DFT results

Within HISS, a Ge dangling bond backed by two Si and one Ge near the interface of SiO2 on relaxed Si0.5Ge0.5(001) (0.5 Å into the Si0.5Ge0.5 from interface 2, total charge 0, reaction: Ge• + NH3 → Ge-NH2 + H) (remark: one path at one site in one model; the bonds that change differ from those named; the released atom ends up bonded, not free; not checked against measurements) is found to have a TS energy referenced to the separated reactants, neutral dangling bond and gas-phase NH3 of 1.27 eV and a ΔE_FS vs. DB⁰ + NH3(g) of 0.66 eV.
Within RPBE, a Si dangling bond (backed by three N) near the interface of Si3N4 on the polar faces of Al0.25Ga0.75N (5.1 Å into the amorphous Si3N4 from interface 2, the N face, (000-1), of Al0.25Ga0.75N against Si3N4, total charge 0, reaction: Si• + NH3 → Si-NH2 + H) (remark: one path at one site in one model; the bonds that change differ from those named; not checked against measurements) is found to have a TS energy referenced to the separated reactants, neutral dangling bond and gas-phase NH3 of 1.77 eV and a ΔE_FS vs. DB⁰ + NH3(g) of 1.77 eV.
Within r2SCAN+rVV10, an In dangling bond (backed by two As and one O) near the interface of HfO2 on In-terminated InAs(001) (0.3 Å into the InAs from interface 1, the upper cation-terminated (001) face of InAs against HfO2, total charge 0, reaction: In• + NH3 → In-NH2 + H) (remark: one path at one site in one model; the released atom ends up bonded, not free; not checked against measurements) is found to have a TS energy referenced to the separated reactants, neutral dangling bond and gas-phase NH3 of 1.38 eV and a ΔE_FS vs. DB⁰ + NH3(g) of 0.51 eV.